Computed values

When NbTiC₂ [P3̄m1] is calculated with r2SCAN meta-GGA, the lowest optical phonon at the zone centre (negative if imaginary) is 92.44 cm⁻¹, the resistivity from phonons at 300 K (in the basal plane) is 47.71 μΩ cm, the resistivity from phonons at 300 K (along c) is 53.66 μΩ cm, the electron-phonon coupling constant λ is 0.988 and the electrons' mean free path at 300 K is 2.954 nm.

When TiMoN₂ [P6̄m2] (in the unit cell of HfTiN₂) is calculated with MACE-MPA-0 (machine-learned potential), the lowest optical phonon at the zone centre (negative if imaginary) is -65.65 cm⁻¹.

We ran GGA-PBEsol on Hf₂Nb₂C₃ [I4/mmm] and found that its lowest optical phonon at the zone centre (negative if imaginary) is 160.8 cm⁻¹, its resistivity from phonons at 300 K (in the basal plane) is 59.02 μΩ cm, its resistivity from phonons at 300 K (along c) is 38.96 μΩ cm, its electron-phonon coupling constant λ is 0.811 and its electrons' mean free path at 300 K is 2.899 nm.

When Al₂GaPAs₂ [P3m1] is calculated with GGA-PBEsol, the lowest optical phonon at the zone centre (negative if imaginary) is 61.24 cm⁻¹, the mean lattice thermal conductivity at 300 K is 30.75 W/(m K), the lattice thermal conductivity across the c axis at 300 K is 35.26 W/(m K), the lattice thermal conductivity along the c axis at 300 K is 21.75 W/(m K) and the mean lattice thermal conductivity at 300 K with a single isotope of each element is 31.08 W/(m K).